Simulation summary

[r2SCAN+D3(BJ)+SOC] Ta-Pd compound TaPd5 [Cmmm], biaxial ε_∥ = +2.4%, (010) plane: volume = 15 Å^3/atom